Calculated properties

| crystal | system | functional | remark | result |
|---|---|---|---|---|
| reaction Mo(CH2CHCH2)Cp(CO)2* → MoCp(CO)2* + CH2CHCH2* on Mo(321) precovered with 1.8 CH2CHCH2 per nm² | lateral cell area: 1.67 nm² | optB88-vdW//rev-vdW-DF2 | the same calculation in rev-vdW-DF2 missed its lab check on clean surfaces' barriers; the layer rearranges into a higher form than its reference, and a lower one may exist; an adsorbate's ring lies on the surface, and has nearly left its metal; the barrier may be far too high, as the path may not begin at the reactant's lowest pose; the search may have missed a lower arrangement of the layer; the saddle is mainly another motion than the bond's breaking | transition-state energy relative to the adsorbed reactant 0.99 eV |
| step (CH3)2NNH2* → CH3N(CH2)NH2* + H* on hfac-precovered Ru(0001) (1.3 hfac/nm²) | 1.59 nm² cell, hfac: hexafluoroacetylacetonate | rev-vdW-DF2 | this method missed its lab check on clean surfaces' barriers | transition-state energy relative to the adsorbed reactant 0.55 eV |
| scission of surface-bound Rh(CH2CHCH2)(CO)2 into surface-bound Rh(CH2CHCH2)(CO) and CO on Rh(100) | - | r2SCAN+rVV10//rev-vdW-DF2 | the same calculation in rev-vdW-DF2 missed its lab check; it probably has a faster way to split | transition-state energy relative to the adsorbed reactant 0.14 eV; transition-state energy relative to the gas-phase reactant -4.22 eV |
| reaction Ir(hfac)(CO)2* → Ir(hfac)(CO)* + CO* on Ir(211) precovered with 4.4 Al per nm² | 1.82 nm² cell, hfac: hexafluoroacetylacetonate | optB88-vdW//rev-vdW-DF2 | the same calculation in rev-vdW-DF2 missed its lab check on clean surfaces' barriers; it may split as it lands | transition-state energy relative to the adsorbed reactant 0.33 eV |